When an O atom (bonded to 2 Ga and 1 Zn; 2.72 Å from the defect) at an O vacancy (charge +2; the missing O was bonded to 1 In, 2 Ga and 1 Zn; nearest metals Ga at 2.1 Å, Ga at 2.2 Å, In at 2.5 Å, Zn at 2.8 Å and Ga at 3.7 Å) in underdense amorphous InGaZnO<sub>4</sub> of density 5.53 g/cm³ is calculated with r²SCAN (remark: not checked against measurements; a learned potential made the glass; without the cell's charged background, about 0.2 eV higher per unit of positive charge; with the core hole its sign may differ), the O 1s binding energy shift without final-state effects, relative to the O average in the defect-free film is 0.35 eV and the initial-state O 1s core-level binding energy shift relative to the same atom in the defect-free structure is 0.16 eV.